Calculated properties

| crystal | symmetry | functional | result |
|---|---|---|---|
| 1:2 ordered perovskite Ba3CaO9Ta2 | - | r²SCAN | effective mass of electrons 0.88 m_e |
| Sr2Ni3RhSb4 | P-4m2 | r²SCAN | mean Bader basin volume V_Bader of Sr 18.4 Å³; mean Bader basin volume V_Bader of Ni 16.3 Å³; mean Bader basin volume V_Bader of Rh 21.5 Å³; mean Bader basin volume V_Bader of Sb 25.8 Å³ |